Computed values

NbZrN2 (I41/amd, tetragonal), +3% biaxial strain in the (001) plane | DFT-LDA | relative change in the (001) interplanar spacing: -1.077 %
TiZrLi4Si2O10 (P4mm, tetragonal), -2.4% biaxial strain in the (001) plane | GGA-PBEsol | relative change in the (001) interplanar spacing: 3.404 %
Sr2RuNbO6 (P4/mmm), +3% biaxial strain in the (001) plane | GGA-PBE | relative change in the (001) interplanar spacing: -1.239 %
ordered In0.5Ga0.5N (P-4m2, tetragonal), +1% biaxial strain in the (001) plane | GGA-PBEsol | relative change in the (001) interplanar spacing: -1.206 %